* barium tin fluoride BaSn2F10 in C2/c: DFT (r2SCAN) elastic constant (C46) -1.0 GPa
* ScHfCo in C2/m: DFT (r2SCAN) elastic constant (C11) 147 GPa, elastic constant (C12) 65.4 GPa, elastic constant (C13) 69.5 GPa, elastic constant (C22) 145 GPa, elastic constant (C23) 84.1 GPa, elastic constant (C33) 131 GPa
* Zr3Bi intermetallic in P2_1/m: DFT (r2SCAN) elastic constant (C44) 62.4 GPa, elastic constant (C55) 42.5 GPa, elastic constant (C66) 61.9 GPa, elastic constant (C15) -6.5 GPa, elastic constant (C25) -5.1 GPa, elastic constant (C35) -18.6 GPa
* Lu1 Na1 P2 S6 in P-1: DFT (r2SCAN) elastic constant (C11) 52.5 GPa, elastic constant (C12) 14.8 GPa, elastic constant (C13) 19.6 GPa, elastic constant (C22) 57.7 GPa, elastic constant (C23) 19.6 GPa, elastic constant (C33) 36.3 GPa
* silver indium antimonide Ag6InSb in P4/mmm: DFT (r2SCAN) elastic constant (C11) 116 GPa, elastic constant (C12) 79.4 GPa, elastic constant (C13) 76.6 GPa, elastic constant (C33) 114 GPa, elastic constant (C44) 28.6 GPa, elastic constant (C66) 35.0 GPa
* palladium gold germanide Pd8Au2Ge in C2/m: DFT (r2SCAN) elastic constant (C44) 58.2 GPa, elastic constant (C55) 31.7 GPa, elastic constant (C66) 45.4 GPa, elastic constant (C15) -27.7 GPa, elastic constant (C25) -10.5 GPa, elastic constant (C35) 36.1 GPa
* Mg2 O4 Si1 in Fddd: DFT (r2SCAN) elastic constant (C11) 199 GPa, elastic constant (C12) 48.9 GPa, elastic constant (C13) 115 GPa, elastic constant (C22) 283 GPa, elastic constant (C23) 44.3 GPa, elastic constant (C33) 326 GPa
* lanthanum iridium germanide La4IrGe3 in Pmm2: DFT (r2SCAN) elastic constant (C44) 30.1 GPa, elastic constant (C55) 18.9 GPa, elastic constant (C66) 45.5 GPa
* Pt2AuSn6 intermetallic in P-31m: DFT (r2SCAN) elastic constant (C11) 89.3 GPa, elastic constant (C12) 76.3 GPa, elastic constant (C13) 72.4 GPa, elastic constant (C33) 93.3 GPa, elastic constant (C44) 39.2 GPa, elastic constant (C15) 7.9 GPa
* Au5In2Ga in P1: DFT (r2SCAN) elastic constant (C44) 5.4 GPa, elastic constant (C55) 22.5 GPa, elastic constant (C66) 14.5 GPa, elastic constant (C14) -1.7 GPa, elastic constant (C15) -10.1 GPa, elastic constant (C16) 3.4 GPa
* titanium nickel nitride Ti4NiN2 in Cmcm: DFT (r2SCAN) elastic constant (C11) 405 GPa, elastic constant (C12) 151 GPa, elastic constant (C13) 113 GPa, elastic constant (C22) 371 GPa, elastic constant (C23) 131 GPa, elastic constant (C33) 391 GPa
* Al1 Cl7 Se1 in P1: r2SCAN+rVV10 elastic constant (C11) 23.7 GPa, elastic constant (C12) 9.1 GPa, elastic constant (C13) 7.0 GPa, elastic constant (C22) 22.2 GPa, elastic constant (C23) 7.4 GPa, elastic constant (C33) 22.8 GPa